First-principles data

r2SCAN run on CuGaPd₃ (Cmcm) finished: elastic constant C11 = 250 GPa, elastic constant C12 = 163 GPa, elastic constant C13 = 107 GPa, elastic constant C22 = 196 GPa, elastic constant C23 = 164 GPa, elastic constant C33 = 250 GPa
r2SCAN+rVV10 run on Br₄CeF₂K₂ (C2/m) finished: bromine electric field gradient (Vzz) = 8.62 ×10²¹ V/m², (Vxx − Vyy)/Vzz at the Br site = 0.97, modulus of the bromine nuclear quadrupole coupling e²Qq/h = 64.4 MHz, highest ν_NQR(Br) = 36.9 MHz, fluorine electric field gradient (Vzz) = 2.67 ×10²¹ V/m², (Vxx − Vyy)/Vzz at the F site = 0.25
r2SCAN run on AlC₂SnV₄ (P6̄m2) finished: closest V–C contact distance = 2.03 Å, closest V–Al contact distance = 2.74 Å, closest V–Sn contact distance = 2.83 Å
r2SCAN run on ZrTa2Tc3 (P4/mmm) finished: theoretical E_gap with SO coupling = 0.00 eV
r2SCAN+rVV10 run on NbPSr (P4/nmm) finished: elastic constant C11 = 112 GPa, elastic constant C12 = 79.3 GPa, elastic constant C13 = 13.3 GPa, elastic constant C33 = 51.1 GPa, elastic constant C44 = 10.7 GPa, elastic constant C66 = 66.8 GPa
r2SCAN run on Hf₂InNTi (P4/mmm) finished: reflectivity at 450 nm = 53 %, reflectivity at 550 nm = 48 %, reflectivity at 633 nm = 45 %, reflectivity at 650 nm = 47 %
r2SCAN+U run on BiCr2TiO8 (Cmmm) finished: electronic density of states N(EF) with SO coupling = 0.20 per eV per atom
r2SCAN with spin–orbit coupling run on F₆FeLiMn (P321) finished: magnetic anisotropy energy density = 0.024 MJ/m³, anisotropy energy E_ani = 0.0074 meV per magnetic atom